Calculations on tetragonal HfNb2VC4 (I4/mmm, No. 139) with HSE06 hybrid DFT (remark: doubtful: it includes the strain energy of another functional's geometry) yield a formation energy of -0.66 eV atom⁻¹.
With AM05, we obtain for tetragonal Y5PtZn4 (P4/mmm, No. 123) (remark: doubtful: it includes the strain energy of another functional's geometry) a formation energy of -0.45 eV atom⁻¹.
With DFT (PBEsol), we obtain for monoclinic K2AlGaSe4 (C2, No. 5) a formation energy of -1.00 eV atom⁻¹.
Calculations on tetragonal SrMg2Ir2 (I4/mmm, No. 139) with DFT-LDA (remark: doubtful: it includes the strain energy of another functional's geometry) yield a formation energy of -0.17 eV atom⁻¹.
With r2SCAN meta-GGA, we obtain for rhombohedral MoCo3Ge4 (R3, No. 146) a formation energy of -0.01 eV atom⁻¹.
With MS0, we obtain for Ti2CoIrGe2 (Pmc21) (remark: doubtful: it includes the strain energy of another functional's geometry) a formation energy of -0.75 eV atom⁻¹.
With PET-MAD-S 1.6 (machine-learned potential), we obtain for Cu2CdSiS4 (I-42m) a formation energy of -0.66 eV atom⁻¹.
Calculations on monoclinic VSn2PtS8 (Cm, No. 8) with r2SCAN meta-GGA (remark: doubtful: it includes the strain energy of another functional's geometry) yield a formation energy of -0.59 eV atom⁻¹.
With DFT (PBEsol), we obtain for orthorhombic Cd3Hg2SeTe4 (Imm2, No. 44) a formation energy of -0.30 eV atom⁻¹.
With r2SCAN meta-GGA, we obtain for orthorhombic CaGa2Sn (Pnma, No. 62) a formation energy of -0.39 eV atom⁻¹.
Calculations on tetragonal IrCoGa2 (P4/mmm, No. 123) with r²SCAN+rVV10 yield a formation energy of -0.34 eV atom⁻¹.
Calculations on rhombohedral Sr3Au2Al7 (R-3m, No. 166) with DFT (PBEsol) yield a formation energy of -0.42 eV atom⁻¹.